r²SCAN-D4//ωB97X-D3(BJ) run on SiH2(CH3)2 + OH → SiH2(CH2)(CH3) + H2O (abstraction, gas phase) (remark: the same calculation in ωB97M-V missed its lab check on activation energies) finished: 298 K activation enthalpy for the doublet channel measured from the separated-reactant asymptote = -22.3 kJ/mol
r²SCAN-D4//ωB97X-D3(BJ) run on the gas-phase abstraction Ru(EtCp)2 + CH3 → Ru(cyclo[C(CH2CH2)CHCHCHCH])(EtCp) + CH4 (remark: the same calculation in ωB97M-V missed its lab check on activation energies) finished: 298 K activation enthalpy for the doublet channel measured from the separated-reactant asymptote = 40.4 kJ/mol
PBE0-D3(BJ) run on gas-phase reaction GeCl3(OMe) → GeHCl3 + HCHO (remark: not checked against measurements) finished: one-step enthalpy of the transition state relative to the reactants at 298 K = 282.5 kJ/mol, single-step entropy of activation, ΔS‡, at 298 K and 1 bar = -11 J/(mol K)
PBE0-D3(BJ) run on gas-phase reaction InMe2(NEt2) → InMe2(NHEt) + C2H4 (remark: not checked against measurements) finished: one-step enthalpy of the transition state relative to the reactants at 298 K = 248.3 kJ/mol, single-step entropy of activation, ΔS‡, at 298 K and 1 bar = -2 J/(mol K)
r²SCAN-D4//PBE0-D3(BJ) run on gas-phase reaction ZnH(NMe2) → Zn + HNMe2 (remark: not checked against measurements) finished: one-step enthalpy of the transition state relative to the reactants at 298 K = 218.4 kJ/mol
PBE0-D3(BJ) run on gas-phase reaction SiI3OH → SiI2O + HI (remark: the same calculation in ωB97M-V missed its lab check on main-group barriers; the saddle lies below the separated products) finished: Eyring activation enthalpy at 298 K (single step) = 225.9 kJ/mol, single-step activation entropy at 298 K and 1 bar = -1 J/(mol K)
ωB97M-V//ωB97X-D3(BJ) run on the gas-phase reaction Ru(cyclo[CHCHCHCHN])(EtCp) + Si(OH)(OSiH3)3 → Ru(EtCp)(OH) + Si(OSiH3)3(cyclo[NCHCHCHCH]), second reactant: a molecular model of a lone silanol; surface modeled: silica (remark: not checked against measurements; the saddle lies below the separated products) finished: enthalpy of the singlet transition state relative to the separated reactants at 298 K = 59.9 kJ/mol
PBE0-D3(BJ)//ωB97X-D3(BJ) run on exchange reaction NbF5(g) + BCl3(g) → NbClF4(g) + BCl2F(g) (remark: not checked against measurements) finished: enthalpy of the singlet transition state relative to the separated reactants at 298 K = 1.7 kJ/mol
r²SCAN-D4//PBE0-D3(BJ) run on gas-phase reaction Ge(NEt2)4 → Ge(NHEt)(NEt2)3 + C2H4 (remark: not checked against measurements) finished: one-step enthalpy of the transition state relative to the reactants at 298 K = 258.6 kJ/mol
CCSD(T)//PBE0-D3(BJ) run on gas-phase reaction La(NHMe)3 → LaH(NHMe)2 + HN=CH2 (remark: not checked against measurements; the saddle lies below the separated products) finished: one-step enthalpy of the transition state relative to the reactants at 298 K = 120.3 kJ/mol
ωB97M(2)//PBE0-D3(BJ) run on gas-phase reaction Ag(OEt) → AgH + MeCHO (remark: not checked against measurements) finished: one-step enthalpy of the transition state relative to the reactants at 298 K = 109.4 kJ/mol
CCSD(T)//PBE0-D3(BJ) run on gas-phase reaction SnMe3(OiPr) → SnMe3(OH) + propene (remark: not checked against measurements) finished: one-step enthalpy of the transition state relative to the reactants at 298 K = 257.4 kJ/mol